First-principles data

According to hybrid DFT (HSE06), ZnCd3Al4As4O4 [P1] has an average distance d_avg from Cd to the 3 nearest atoms of 2.324 Å.